Calculated properties

1. AsHCl2 → AsHCl + Cl (gas phase): r²SCAN-D4//ωB97X-D3(BJ) (remark: not checked against measurements) bond cleavage energy at 0 K 3.16 eV
2. ZrFCl2 → ZrCl2 + F (gas phase): PBE0-D3(BJ)//ωB97X-D3(BJ) (remark: not checked against measurements) bond cleavage energy at 0 K 6.68 eV
3. gas-phase dissociation SiEtF3 → SiEtF2 + F: ωB97M-V//ωB97X-D3(BJ) (remark: not checked against measurements) bond cleavage energy at 0 K 7.05 eV
4. gas-phase dissociation AlF3(NHMe2) → AlF3 + HNMe2: r²SCAN-D4//ωB97X-D3(BJ) (remark: not checked against measurements) bond cleavage energy at 0 K 1.96 eV
5. gas-phase dissociation In(iPr)3 → In(iPr)2 + iPr: ωB97M-V//ωB97X-D3(BJ) (remark: not checked against measurements) bond cleavage energy at 0 K 2.23 eV
6. gas-phase dissociation Ga(vinyl) → Ga + C2H3: r²SCAN-D4//ωB97X-D3(BJ) (remark: not checked against measurements) bond cleavage energy at 0 K 2.85 eV
7. MnI3 → MnI2 + I (gas phase): PBE0-D3(BJ)//ωB97X-D3(BJ) (remark: not checked against measurements) bond cleavage energy at 0 K 0.92 eV
8. the gas-phase dissociation ZrF(NH2) → Zr(NH2) + F: PBE0-D3(BJ)//ωB97X-D3(BJ) (remark: not checked against measurements; a ground state's spin is unsure) bond cleavage energy at 0 K 6.72 eV
9. gas-phase dissociation ZrCl3(NHtBu) → ZrCl2(NHtBu) + Cl: B2GP-PLYP-D3(BJ)//ωB97X-D3(BJ) (remark: not checked against measurements) bond cleavage energy at 0 K 5.08 eV
10. the gas-phase dissociation PH2Et → PHEt + H: CCSD(T)//ωB97X-D3(BJ) (remark: not checked against measurements) bond cleavage energy at 0 K 3.45 eV
11. gas-phase dissociation AlF3(thf) → AlF2(thf) + F, thf: tetrahydrofuran: B2GP-PLYP-D3(BJ)//ωB97X-D3(BJ) (remark: not checked against measurements) bond cleavage energy at 0 K 7.16 eV
12. gas-phase dissociation SiMe2(NiPr2) → SiMe(NiPr2) + CH3: r²SCAN-D4//ωB97X-D3(BJ) (remark: not checked against measurements) bond cleavage energy at 0 K 2.12 eV
13. ZrF2Cl → ZrF2 + Cl (gas phase): ωB97M-V//ωB97X-D3(BJ) (remark: not checked against measurements; a ground state's spin is unsure) bond cleavage energy at 0 K 5.40 eV
14. removal of C6H6 from gaseous Ru(C6H6)2 to leave Ru(C6H6): r²SCAN-D4//ωB97X-D3(BJ) (remark: not checked against measurements) bond cleavage energy at 0 K 2.04 eV
15. gas-phase dissociation Au(PMe3) → Au + PMe3: ωB97M-V//ωB97X-D3(BJ) (remark: not checked against measurements) bond cleavage energy at 0 K 1.23 eV
16. the gas-phase dissociation TiCpF3 → TiF3 + Cp: ωB97M-V//ωB97X-D3(BJ) (remark: not checked against measurements) bond cleavage energy at 0 K 2.99 eV
17. gas-phase dissociation Mo(allyl)(CO) → Mo(CO) + allyl: ωB97M-V//ωB97X-D3(BJ) (remark: not checked against measurements; a ground state's spin is unsure) bond cleavage energy at 0 K 2.94 eV
18. gas-phase dissociation AuMe2 → AuMe + CH3: B2GP-PLYP-D3(BJ)//ωB97X-D3(BJ) (remark: not checked against measurements) bond cleavage energy at 0 K 1.04 eV
19. the gas-phase dissociation PCl2(NHtBu) → PCl(NHtBu) + Cl: PBE0-D3(BJ)//ωB97X-D3(BJ) (remark: not checked against measurements) bond cleavage energy at 0 K 3.44 eV
20. removal of CO from gaseous RhH(CO)3 to leave RhH(CO)2: B2GP-PLYP-D3(BJ)//ωB97X-D3(BJ) (remark: not checked against measurements) bond cleavage energy at 0 K 1.58 eV
21. gas-phase dissociation CH3C≡CH → CH3CC + H, parent molecule: propyne: B2GP-PLYP-D3(BJ)//ωB97X-D3(BJ) (remark: not checked against measurements) bond cleavage energy at 0 K 5.74 eV
22. SeF2 → SeF + F (gas phase): PBE0-D3(BJ)//ωB97X-D3(BJ) (remark: not checked against measurements) bond cleavage energy at 0 K 3.47 eV
23. gas-phase atomization of AuCl to Au + Cl: CCSD(T)//ωB97X-D3(BJ) (remark: not checked against measurements) bond cleavage energy at 0 K 2.88 eV
24. the gas-phase dissociation GaH(AsH3) → Ga(AsH3) + H: r²SCAN-D4//ωB97X-D3(BJ) (remark: not checked against measurements) bond cleavage energy at 0 K 2.71 eV
25. TiH2Cl → TiH2 + Cl (gas phase): PBE0-D3(BJ)//ωB97X-D3(BJ) (remark: not checked against measurements) bond cleavage energy at 0 K 4.65 eV
26. the gas-phase dissociation 1-C4H8 → CH2CHCH2CH2 + H, parent molecule: 1-butene: CCSD(T)//ωB97X-D3(BJ) (remark: not checked against measurements) bond cleavage energy at 0 K 4.29 eV
27. gas-phase dissociation GaMe(iBu) → Ga(iBu) + CH3: PBE0-D3(BJ)//ωB97X-D3(BJ) (remark: not checked against measurements) bond cleavage energy at 0 K 1.54 eV
28. homolytic Ru–allyl bond cleavage in gas-phase Ru(allyl): r²SCAN-D4//ωB97X-D3(BJ) (remark: not checked against measurements; an atom's spin-orbit lowering may be too small) bond cleavage energy at 0 K 2.66 eV
29. TiH3Cl → TiH3 + Cl (gas phase): B2GP-PLYP-D3(BJ)//ωB97X-D3(BJ) (remark: not checked against measurements) bond cleavage energy at 0 K 4.49 eV
30. the gas-phase dissociation AlCl(NMe2)2 → Al(NMe2)2 + Cl: PBE0-D3(BJ)//ωB97X-D3(BJ) (remark: not checked against measurements) bond cleavage energy at 0 K 5.12 eV
31. gas-phase dissociation SiH2(NHtBu) → SiH2 + NHtBu: B2GP-PLYP-D3(BJ)//ωB97X-D3(BJ) (remark: not checked against measurements) bond cleavage energy at 0 K 3.30 eV
32. the gas-phase dissociation BCl2(NMe2) → BCl(NMe2) + Cl: CCSD(T)//ωB97X-D3(BJ) (remark: not checked against measurements) bond cleavage energy at 0 K 5.12 eV